crystal & symmetry & theory & 400–700 nm absorption cross section per volume of a sphere in water in the small-particle limit [μm²/μm³] & 700–1350 nm absorption cross section per volume of a sphere in water in the small-particle limit [μm²/μm³] \\
\hline
As3MgRh4Sr2 & P-4m2, #115 & DFT (r2SCAN) & 22 & 6.1 \\
Ga5NbRh4 & P4/mmm, #123 & DFT (r2SCAN) & 16 & 5.3 \\
GeSc4Te4 & C2/m, #12 & r2SCAN+rVV10 & 14 & 3.0 \\
BaGaMgPd & R3m, #160 & DFT (r2SCAN) & 34 & 6.3 \\
Cu5Mg6Ni & Immm, #71 & DFT (r2SCAN) & 14 & 3.3 \\
AgAu3Sb4Sr2 & P-4m2, #115 & r2SCAN+rVV10 & 14 & 7.9 \\
AuGa2 & Fm-3m, #225 & DFT (r2SCAN) & 9.3 & 4.1 \\
Mn2IrSi & I-4m2 & DFT (r2SCAN) & 10 & 3.9 \\
Bi8Se3 & R-3m & r2SCAN+rVV10 & 7.6 & 3.2 \\
ScRu2Al10 & Cmcm & DFT (r2SCAN) & 10 & 3.6 \\
NiSn5Y3 & P-62m, #189 & DFT (r2SCAN) & 14 & 5.3 \\
Al3Sc3Zr2 & Immm, #71 & DFT (r2SCAN) & 17 & 4.8 \\